{"compound": "CN2Ta5V", "space_group": "No. 156", "method": "SCAN", "remark": "doubtful", "density of states within about 0.2 eV of the Fermi level [states/eV per atom]": 0.410}
{"compound": "NiSnZr4", "space_group": "No. 97", "method": "r2SCAN+rVV10", "density of states within about 0.2 eV of the Fermi level [states/eV per atom]": 1.128}
{"compound": "AlMoSi", "space_group": "No. 43", "method": "HSE12s+SOC", "density of states within about 0.2 eV of the Fermi level [states/eV per atom]": 0.422}
{"compound": "RuTi2Zr2", "space_group": "No. 166", "method": "DFT-HSE06", "density of states within about 0.2 eV of the Fermi level [states/eV per atom]": 0.386}